{"formula": "dimerized Si(100) (2×1) carrying 3.4 F atoms/nm² on former H sites of an adlayer of one H per dimer atom", "case": "recoil ejection of SiF from the surface, one run with SiF recoiling as a unit at an initial 8.689 eV along the outward normal, bound to the surface by 3 Si–Si bonds, its Si starting 1.51 Å below the uppermost atom, 1.18 nm² supercell at 0 K", "xc": "r2SCAN molecular dynamics", "force on the SiF group directed back towards the surface at 101.8 fs [eV/Å]": 0.87, "force on the SiF group directed back towards the surface at 128.8 fs [eV/Å]": 0.49, "force on the SiF group directed back towards the surface at 160.3 fs [eV/Å]": 0.24}